r²SCAN gives tetragonal Mg4ZnS5 [I-4m2] a softest optical mode frequency at q = 0 (negative if unstable) of 69.92 cm^-1.